First-principles data

* pristine (-111) facet of m-ZrO2, N atom (in C6H18N3Zr; bonded to 2 C and Zr, and to Zr of the surface; N-C 1.46 to 1.47 Å, N-Zr 2.22 Å, N-surface Zr 2.37 Å) of reacted Zr(NMe2)4 (split into C6H18N3Zr (on O and Zr) and C2H6N (on Zr)), coverage 0.75 per nm²: r2SCAN ΔSCF on r2SCAN+rVV10 geometries (remark: not checked against measurements; other products may be lower) ΔBE(N 1s) relative to N bound to 2 C and Zr in Zr(NMe2)4(g) -0.02 eV, initial-state term of the N 1s BE shift against N bonded to 2 C and Zr in tetrakis(dimethylamido)zirconium(IV) vapour 1.04 eV, final-state (screening) part of the N 1s shift (relative to N bonded to 2 C and Zr in gaseous Zr(NMe2)4) -1.06 eV
* hydroxylated m-HfO2(-111) slab with 2.3 singly coordinated and 2.3 bridge-bonded OH groups per nm² of surface, N atom (bonded to 2 C and Si, and to Hf of the surface) of intact adsorbed SiMe3(NMe2), coverage 0.76 per nm²: PBEsol ΔSCF on r2SCAN+rVV10 geometries (remark: not checked against measurements) XPS chemical shift of N 1s with respect to N bonded to 2 C and one Si in gaseous (dimethylamino)trimethylsilane 0.35 eV
* O(2×2)/Ru(0001) surface with hcp-site O at 1/4 ML coverage, N atom (in C4H12N2Si; bonded to 2 C and Si) of reacted SiH2(NMe2)2 (split into C4H12N2Si (on O and Ru) and 2 × H (on Ru)), coverage 0.99 per nm²: r2SCAN ΔSCF on r2SCAN+rVV10 geometries (remark: not checked against measurements; other products may be lower) core-level N 1s binding-energy shift (relative to N bonded to 2 C and Si in gaseous SiH2(NMe2)2, after adding the adsorbate-free surface's work function) -0.75 eV, initial-state part of the N 1s shift (relative to N bonded to 2 C and Si in gaseous SiH2(NMe2)2, after adding the adsorbate-free surface's work function) 1.14 eV, final-state (screening) part of the N 1s shift (relative to N bonded to 2 C and Si in gaseous SiH2(NMe2)2, after adding the adsorbate-free surface's work function) -1.89 eV
* bare β-Si3N4(0001), N atom (in C2H6N; bonded to 2 C, and to Si of the surface) of the adsorbed product of the step SiMe3(NMe2) → SiMe3* + NMe2*, coverage 0.67 per nm²: PBEsol ΔSCF on r2SCAN+rVV10 geometries (remark: not checked against measurements; the surface is metastable, as it has a lower form; the product may have lower forms) XPS chemical shift of N 1s with respect to N bonded to 2 C and one Si in gaseous (dimethylamino)trimethylsilane 0.07 eV
* bare Ir(111) surface, N atom (in C6H18N3Si; bonded to 2 C and Si) of reacted SiH(NMe2)3 (split into C6H18N3Si (on Ir) and H (on Ir)), coverage 0.98 per nm²: r2SCAN ΔSCF on r2SCAN+rVV10 geometries (remark: not checked against measurements; other products may be lower; the hole is probably overscreened in this small cell) E_B(N 1s) + Φ(adsorbate-free surface) − E_B(N 1s, N bonded to 2 C and Si in gas-phase SiH(NMe2)3) 0.29 eV, final-state (screening) part of the N 1s shift (relative to N bonded to 2 C and Si in gaseous SiH(NMe2)3, after adding the adsorbate-free surface's work function) -1.77 eV
* bare W(110), N atom (bonded to 2 C, and to 2 W of the surface) of intact adsorbed imidazole, coverage 0.88 per nm²: PBEsol ΔSCF on r2SCAN+rVV10 geometries (remark: not checked against measurements) core-level N 1s binding-energy shift (relative to N bonded to 2 C in gaseous imidazole, after adding the adsorbate-free surface's work function) -0.70 eV
* bare amorphous InGaZnO4, N atom (in C9H17N2Zr; bonded to 2 C and Zr, and to Zn of the surface; one of 2 alike) of reacted ZrCp(NMe2)3 (split into C9H17N2Zr (on O and Zn) and C2H6N (on Ga)), coverage 0.86 per nm²: HSE06 ΔSCF on r2SCAN+rVV10 geometries (remark: not checked against measurements; one small patch, and a learned potential made the glass; other products may be lower) N 1s core-level shift relative to N bonded to 2 C and Zr in gas-phase ZrCp(NMe2)3 1.88 eV
* Si3N4-covered Si(001), N atom (bonded to 4 Si at 1.83 to 1.95 Å; 5.4 Å from the defect's centre; 0.6 Å into the amorphous Si3N4 from the interface) at a Si vacancy with added 2 H (charge +1; spin moment 1 μB; 3.8 Å into the Si from the interface) in a stack: r2SCAN ΔSCF on HSE06 geometries (remark: atoms' shifts narrowly missed their lab check; one small model of the interface; the mean of any spin-split line) ΔE_B(N 1s) referenced to the average line position inside the a-Si3N4 layer without the defect 1.49 eV
* structural model 2 of the SiO2 film on Si3N4, N atom (bonded to 3 Si at 1.72 to 1.74 Å; 0.4 Å into the amorphous SiO2 from the interface) in a stack: PBEsol ΔSCF on HSE06 geometries (remark: atoms' shifts narrowly missed their lab check; one small model of the interface; includes this model's interface dipole) N 1s binding energy shift relative to the average inside the amorphous Si3N4 0.34 eV, initial-state shift ΔE_B of the N 1s level relative to its mean in the interior of the amorphous Si3N4 -0.02 eV, N 1s binding-energy shift due to final-state effects (reference: average line inside the amorphous Si3N4 film) 0.36 eV
* amorphous Al2O3 between TiN(001) electrodes with 5.2 more O per nm², N atom (bonded to 6 Ti at 2.10 to 2.15 Å; 3.0 Å from the defect's centre; 2.2 Å into the electrode from the electrode's outer plane) at an N vacancy (4.3 Å into the electrode from the electrode's outer plane) in a stack: PBEsol ΔSCF on r2SCAN geometries (remark: atoms' shifts narrowly missed their lab check; one small model of the interface; the stack has a lower, rebuilt form) N 1s binding energy shift with respect to the same atom without the defect 0.09 eV, initial-state component of the N 1s CLS vs. the same atom in the defect-free cell 0.07 eV, final-state term of ΔE_B(N 1s) relative to the same atom in the defect-free model 0.02 eV
* amorphous SiO2 with a surface OH density of 4.1 nm⁻², N atom (in C8H26N4Zr; bonded to 2 C and Zr; one of 2 alike) of reacted Zr(NMe2)4 (turned into C8H26N4Zr (with H2 from the slab, on O)), coverage 0.69 per nm²: HSE06 ΔSCF on r2SCAN+rVV10 geometries (remark: not checked against measurements; one small patch, and a learned potential made the glass; the surface is metastable, as it has a lower form; other products may be lower) ΔBE(N 1s) relative to N bound to 2 C and Zr in Zr(NMe2)4(g) 0.49 eV
* Si3N4 on polar-face GaN, N atom (bonded to 3 Si at 1.63 to 1.80 Å; 3.8 Å from the defect's centre; 4.1 Å into the amorphous Si3N4 from the interface at the Ga face (0001) of GaN) at an N vacancy (charge -1; 5.5 Å into the amorphous Si3N4 from the interface at the Ga face (0001) of GaN) in a stack: HSE06 ΔSCF (remark: atoms' shifts narrowly missed their lab check; one small model of the interface; includes a wider rearrangement of the stack; atoms move off their sites; a bond of the stack has broken) N 1s binding energy shift with respect to the same atom without the defect -1.19 eV
* SiO2 on polar-face GaN, N atom (bonded to 1 Si at 1.84 Å and 3 Ga at 1.97 to 2.06 Å; 2.4 Å from the defect's centre; 0.3 Å into the GaN from the interface at the N face (000-1) of GaN) at interstitial H (charge -1; 2.0 Å into the GaN from the interface at the N face (000-1) of GaN) in a stack: HSE06 ΔSCF (remark: atoms' shifts narrowly missed their lab check; one small model of the interface) N 1s binding energy shift with respect to the same atom without the defect -1.04 eV
* bare Si(100), with buckled dimers (p(2×2)), N atom (in H8NSi3; bonded to 3 Si) of reacted trisilylamine (split into H8NSi3 (on Si) and H (on Si)), coverage 0.85 per nm²: HSE06 ΔSCF on r2SCAN+rVV10 geometries (remark: not checked against measurements; other products may be lower) N 1s core-level shift with respect to N bound to 3 Si atoms in gaseous SiH3(NSi2H6) -0.55 eV
* clean RuAl(110), N atom (bonded to 2 C and Zr; N-C 1.45 Å, N-Zr 2.12 Å) of intact adsorbed Zr(NMe2)4, coverage 1.00 per nm²: PBEsol ΔSCF on r2SCAN+rVV10 geometries (remark: not checked against measurements; the hole is probably overscreened in this small cell; a charge-transfer final state, so the main line may lie higher) N 1s core-level shift (CLS) referenced to N bonded to 2 C and Zr in a free Zr(NMe2)4 molecule, with the adsorbate-free substrate's work function added -0.33 eV
* cubic yttrium sesquioxide, N incorporated on the O sublattice adjacent to the O vacancy, charge -1, atom: N with 4 Y at 2.22 to 2.31 Å, part of the defect: HSE06 ΔSCF on r2SCAN geometries (remark: such values missed their lab check) N 1s XPS chemical shift vs. N on the O site (q = -1) 0.03 eV
* Si4O5N2 on Si(001), N atom (bonded to 1 H at 1.05 Å and 3 Si at 1.84 to 1.89 Å; bonded to the added H; 0.1 Å into the amorphous Si4O5N2 from the interface) at interstitial H (charge +1; at the interface) in a stack: PBEsol ΔSCF on HSE06 geometries (remark: atoms' shifts narrowly missed their lab check; one small model of the interface) ΔE_B(N 1s) referenced to the average line position inside the a-Si4O5N2 layer without the defect 1.45 eV, initial-state contribution to the N 1s core-level shift relative to the mean line position inside defect-free amorphous Si4O5N2 2.23 eV, final-state contribution to the N 1s core-level shift relative to the mean line inside defect-free amorphous Si4O5N2 -0.78 eV
* bare Cu(111), N atom (bonded to 2 H and N, and to Cu of the surface; one of 2 alike) of intact adsorbed N2H4, coverage 1.14 per nm²: PBEsol ΔSCF on r2SCAN+rVV10 geometries (remark: not checked against measurements) N 1s core-level shift relative to N bonded to 2 H and one N in gas-phase N2H4 after adding the work function of the adsorbate-free surface -0.17 eV
* bixbyite In2O3 [Ia-3], N on O's site next to interstitial H, charge 0, atom: N with 1 H at 1.03 Å, 4 In at 2.16 to 2.49 Å and 1 O at 2.79 Å, part of the defect: r2SCAN ΔSCF (remark: such values missed their lab check) N 1s XPS chemical shift vs. N on the O site (q = -1) 1.56 eV, initial-state N 1s binding-energy shift with respect to the N_O defect with charge -1 1.01 eV, final-state component of the N 1s CLS (vs. N_O with q = -1) 0.55 eV
* clean TiN(100), N atom (bonded to N and O, and to Ti of the surface) of intact adsorbed N2O, coverage 0.86 per nm²: PBEsol ΔSCF on r2SCAN+rVV10 geometries (remark: not checked against measurements; at best metastable, as a reacted form is lower) core-level N 1s binding-energy shift (relative to N bonded to N and O in gaseous N2O, after adding the adsorbate-free surface's work function) -8.27 eV
* wurtzite gallium mononitride [#186], Sn incorporated on the Ga sublattice, charge +1, atom: N with 3 Ga at 1.97 Å and 1 Sn at 2.05 Å, 2.1 Å from the defect: r2SCAN ΔSCF (remark: such values missed their lab check) N 1s core-level shift (CLS) referenced to the ideal bulk crystal 0.74 eV, initial-state contribution to the N 1s core-level shift relative to the perfect crystal 0.83 eV, final-state relaxation contribution to the N 1s BE shift from the perfect-lattice value -0.09 eV
* bare Pnma-NiSi(010) (shortest cell edge along b), N atom (bonded to 2 C and Si, and to Si of the surface) of intact adsorbed SiH2(NMe2)2, coverage 0.89 per nm²: PBEsol ΔSCF on r2SCAN+rVV10 geometries (remark: not checked against measurements; the thin slab distorts; the surface is metastable, as it has a lower form) core-level N 1s binding-energy shift (relative to N bonded to 2 C and Si in gaseous SiH2(NMe2)2, after adding the adsorbate-free surface's work function) 0.64 eV
* coherent epitaxial film of Al0.5Ga0.5N on the (0001) surface of GaN, N atom (bonded to 2 Al at 1.91 Å and 2 Ga at 1.96 to 1.97 Å; 6.1 Å into the Al0.5Ga0.5N from the interface at the Ga face (0001) of GaN) in a stack: r2SCAN ΔSCF on HSE06 geometries (remark: atoms' shifts narrowly missed their lab check; one small model of the interface; the alloy is an ordered stand-in; includes this model's interface dipole) core-level shift (CLS) of N 1s from its mean binding energy at interior sites of the GaN -0.05 eV
* C [Fd-3m], N on C's site next to a vacancy of C, charge +1, atom: N with 3 C at 1.48 Å, part of the defect: HSE06 ΔSCF on r2SCAN geometries (remark: such values missed their lab check) N 1s XPS chemical shift vs. N on the C site (q = +1) -3.31 eV